SiC (F-43m), in uniaxial strain normal to (110), lateral lattice held by DFT (r2SCAN) → bond distance r_Si–C (bond with the largest elongation, ε_tensile = 15%) 2.070 angstrom, bond distance r_Si–C (bond with the largest elongation, ε_tensile = 18%) 2.113 angstrom, bond distance r_Si–C (bond with the largest elongation, ε_tensile = 21%) 2.158 angstrom, bond distance r_Si–C (bond with the largest elongation, ε_tensile = 24%) 2.204 angstrom, bond distance r_Si–C (bond with the largest elongation, ε_tensile = 27%) 2.249 angstrom, bond distance r_Si–C (bond with the largest elongation, ε_tensile = 30%) 2.296 angstrom